Calculated properties

Cs2SrPu2O7 [Aem2]; r2SCAN+U; size of the spin moment per plutonium atom with spin-orbit interaction included 2.47 μB
Ca3Ga4Ge4 [Immm]; r2SCAN; average volume per atom 21.4 A^3/atom